Simulation summary

the reaction NiCp2(g) + 5 H2(g) → Ni(s) + 5 C2H4(g)
functional: RPBE//rev-vdW-DF2
remark: this method missed its lab check, putting depositions too far uphill
electronic reaction energy: -1.82 eV
reaction free energy with each gas at 1 bar (200 °C): -1.21 eV
reaction free energy with each gas at 1 bar (300 °C): -1.23 eV
reaction free energy with each gas at 1 bar (400 °C): -1.23 eV

reaction 19 HfSi(s) + HfCp2Cl2(g) → 19/2 HfSi2(s) + 10 HfC(s) + 1/2 HfCl4(g) + 5 H2(g)
functional: r2SCAN+rVV10//rev-vdW-DF2
remark: this method missed its lab check, putting depositions too far uphill
electronic reaction energy: -4.81 eV
reaction free energy with each gas at 1 bar (200 °C): -8.77 eV
reaction free energy with each gas at 1 bar (300 °C): -9.28 eV
reaction free energy with each gas at 1 bar (400 °C): -9.82 eV

reaction [Al(CH3)2Cl]2(g) + 1/3 [CuI]3(g) → Cu(s) + Al(CH3)2I(g) + Al(CH3)Cl2(g) + CH3(g)
functional: optB88-vdW//rev-vdW-DF2
remark: this method missed its lab check, putting depositions too far uphill
electronic reaction energy: 2.34 eV
reaction free energy with each gas at 1 bar (200 °C): 0.90 eV
reaction free energy with each gas at 1 bar (300 °C): 0.64 eV
reaction free energy with each gas at 1 bar (400 °C): 0.37 eV

reaction MoO2F2(g) + 1/3 CH3CH(CH3)OH(g) → Mo(s) + CO2(g) + 1/3 H2O(g) + 2 HF(g)
functional: rev-vdW-DF2
remark: this method missed its lab check, putting depositions too far uphill
electronic reaction energy: 1.70 eV
reaction free energy with each gas at 1 bar (200 °C): 0.44 eV
reaction free energy with each gas at 1 bar (300 °C): 0.19 eV
reaction free energy with each gas at 1 bar (400 °C): -0.06 eV

deposition of solid W from gaseous WCl6 and Al(CH3)3 by WCl6 + 3 Al(CH3)3 → W + 3 Al(CH3)Cl2 + 3 C2H6, with all other species gaseous
functional: r2SCAN+rVV10//rev-vdW-DF2
remark: this method missed its lab check, putting depositions too far uphill
electronic reaction energy: -7.63 eV
reaction free energy with each gas at 1 bar (200 °C): -8.34 eV
reaction free energy with each gas at 1 bar (300 °C): -8.53 eV
reaction free energy with each gas at 1 bar (400 °C): -8.71 eV

reaction IrF6(g) + Zn(C2H5)2(g) → Ir(s) + Zn(g) + 2 C2H2(g) + 6 HF(g)
functional: RPBE//rev-vdW-DF2
remark: this method missed its lab check, putting depositions too far uphill
electronic reaction energy: 0.07 eV
reaction free energy with each gas at 1 bar (200 °C): -4.90 eV
reaction free energy with each gas at 1 bar (300 °C): -5.86 eV
reaction free energy with each gas at 1 bar (400 °C): -6.82 eV

net deposition reaction Ti(C6H6)2 (g) + 1⁄2 Si2H6 (g) -> TiSi (s) + 2 C6H6 (g) + 3⁄2 H2 (g)
functional: rev-vdW-DF2
remark: this method missed its lab check, putting depositions too far uphill
electronic reaction energy: -1.70 eV
reaction free energy with each gas at 1 bar (200 °C): -2.81 eV
reaction free energy with each gas at 1 bar (300 °C): -3.04 eV
reaction free energy with each gas at 1 bar (400 °C): -3.26 eV

reaction Co(iPr-dad)2(g) + 4 SiH3Cl(g) → CoSi2(s) + 2 CH3CCH(g) + 2 SiCl2(g) + 3 C2H4(g) + 4 HCN(g) + 10 H2(g), iPr-dad: 1,4-diisopropyl-1,4-diazabutadiene
functional: optB88-vdW//rev-vdW-DF2
remark: this method missed its lab check, putting depositions too far uphill
electronic reaction energy: 14.42 eV
reaction free energy with each gas at 1 bar (200 °C): 1.43 eV
reaction free energy with each gas at 1 bar (300 °C): -0.88 eV
reaction free energy with each gas at 1 bar (400 °C): -3.19 eV

reaction Ti(CH3CH(CH3)O)4(g) + 3 Al(CH3)3(g) → Al3Ti(s) + 4 CH3CHCH2(g) + 5/3 CH3CCH(g) + 4 CO(g) + 73/6 H2(g)
functional: optB88-vdW//rev-vdW-DF2
remark: this method missed its lab check, putting depositions too far uphill
electronic reaction energy: 18.80 eV
reaction free energy with each gas at 1 bar (200 °C): 5.36 eV
reaction free energy with each gas at 1 bar (300 °C): 3.12 eV
reaction free energy with each gas at 1 bar (400 °C): 0.86 eV

reaction NiCl2(g) → NiCl2(s)
functional: optB88-vdW//rev-vdW-DF2
remark: this method missed its lab check, putting depositions too far uphill
electronic reaction energy: -2.18 eV
reaction free energy with each gas at 1 bar (200 °C): -1.18 eV
reaction free energy with each gas at 1 bar (300 °C): -0.99 eV
reaction free energy with each gas at 1 bar (400 °C): -0.79 eV

the reaction 7/2 W(s) + SiH(CH3)3(g) → 1/2 WSi2(s) + 3 WC(s) + 5 H2(g)
functional: r2SCAN+rVV10//rev-vdW-DF2
remark: not checked against measurements
electronic reaction energy: 0.85 eV
reaction free energy with each gas at 1 bar (200 °C): -1.90 eV
reaction free energy with each gas at 1 bar (300 °C): -2.29 eV
reaction free energy with each gas at 1 bar (400 °C): -2.68 eV

the reaction Ru(tmm)(CO)3(g) + Al(C2H5)3(g) → RuAl(s) + 5/2 CH3CCH(g) + 5/4 C2H4(g) + 3 CO(g) + 3 H2(g), tmm: trimethylenemethane
functional: rev-vdW-DF2
remark: this method missed its lab check, putting depositions too far uphill
electronic reaction energy: 7.35 eV
reaction free energy with each gas at 1 bar (200 °C): 1.24 eV
reaction free energy with each gas at 1 bar (300 °C): 0.16 eV
reaction free energy with each gas at 1 bar (400 °C): -0.91 eV

the reaction 2 Ni(PF3)4(g) + 3 AlI3(g) + 9/2 H2(g) → Ni2Al3(s) + 8 PF3(g) + 9 HI(g)
functional: r2SCAN+rVV10//rev-vdW-DF2
remark: this method missed its lab check, putting depositions too far uphill
electronic reaction energy: 10.66 eV
reaction free energy with each gas at 1 bar (200 °C): 4.41 eV
reaction free energy with each gas at 1 bar (300 °C): 3.26 eV
reaction free energy with each gas at 1 bar (400 °C): 2.12 eV

reaction 2 MoF6(g) + 4 (CH3)2NNH2(g) → Mo2N(s) + 4 CH3NCH2(g) + 3/2 N2(g) + 12 HF(g)
functional: RPBE//rev-vdW-DF2
remark: this method missed its lab check, putting depositions too far uphill
electronic reaction energy: 2.68 eV
reaction free energy with each gas at 1 bar (200 °C): -6.30 eV
reaction free energy with each gas at 1 bar (300 °C): -7.99 eV
reaction free energy with each gas at 1 bar (400 °C): -9.68 eV

the reaction Pt(CH3)2(CO)2(g) + 7/2 O2(g) → Pt(s) + 2 CO2(g) + 2 CO(g) + 3 H2O(g)
functional: r2SCAN+rVV10//rev-vdW-DF2
remark: this method missed its lab check, putting depositions too far uphill
electronic reaction energy: -13.60 eV
reaction free energy with each gas at 1 bar (200 °C): -14.99 eV
reaction free energy with each gas at 1 bar (300 °C): -15.28 eV
reaction free energy with each gas at 1 bar (400 °C): -15.57 eV

the reaction ZrBr4(g) + 2 SiHCl3(g) + 4 H2(g) → ZrSi2(s) + 4 HBr(g) + 6 HCl(g)
functional: rev-vdW-DF2
remark: this method missed its lab check, putting depositions too far uphill
electronic reaction energy: 7.94 eV
reaction free energy with each gas at 1 bar (200 °C): 5.90 eV
reaction free energy with each gas at 1 bar (300 °C): 5.49 eV
reaction free energy with each gas at 1 bar (400 °C): 5.09 eV

reaction 6 Ni(s) + B2H6(g) → 2 Ni3B(s) + 3 H2(g)
functional: rev-vdW-DF2
remark: not checked against measurements
electronic reaction energy: -2.21 eV
reaction free energy with each gas at 1 bar (200 °C): -3.62 eV
reaction free energy with each gas at 1 bar (300 °C): -3.83 eV
reaction free energy with each gas at 1 bar (400 °C): -4.06 eV

reaction MoF5(g) + 17/8 Si2H6(g) → MoSi2(s) + 1/4 SiF4(g) + 2 SiF2(g) + 51/8 H2(g)
functional: r2SCAN+rVV10//rev-vdW-DF2
remark: this method missed its lab check, putting depositions too far uphill
electronic reaction energy: -4.35 eV
reaction free energy with each gas at 1 bar (200 °C): -7.42 eV
reaction free energy with each gas at 1 bar (300 °C): -7.99 eV
reaction free energy with each gas at 1 bar (400 °C): -8.57 eV

Ti(CH3)Cl3/SiHCl3 process 5 Ti(CH3)Cl3 (gas) + 27 SiHCl3 (gas) -> Ti5Si3 (solid) + 24 SiCl4 (gas) + 11 H2 (gas) + 5 CH4 (gas)
functional: rev-vdW-DF2
remark: this method missed its lab check, putting depositions too far uphill
electronic reaction energy: -2.60 eV
reaction free energy with each gas at 1 bar (200 °C): -3.78 eV
reaction free energy with each gas at 1 bar (300 °C): -4.02 eV
reaction free energy with each gas at 1 bar (400 °C): -4.25 eV

the reaction Hf(CH3)2Cp2(g) + 1/3 Si3H8(g) → HfSi(s) + 2 CpH(g) + 1/2 C2H4(g) + 1/3 H2(g) + CH4(g)
functional: optB88-vdW//rev-vdW-DF2
remark: this method missed its lab check, putting depositions too far uphill
electronic reaction energy: 0.63 eV
reaction free energy with each gas at 1 bar (200 °C): -0.89 eV
reaction free energy with each gas at 1 bar (300 °C): -1.21 eV
reaction free energy with each gas at 1 bar (400 °C): -1.52 eV

the reaction Ti(CH3)2Cp2(g) + 2 SiH4(g) → TiSi2(s) + 4 C2H2(g) + 4 CH4(g)
functional: r2SCAN+rVV10//rev-vdW-DF2
remark: this method missed its lab check, putting depositions too far uphill
electronic reaction energy: 4.86 eV
reaction free energy with each gas at 1 bar (200 °C): 1.30 eV
reaction free energy with each gas at 1 bar (300 °C): 0.54 eV
reaction free energy with each gas at 1 bar (400 °C): -0.21 eV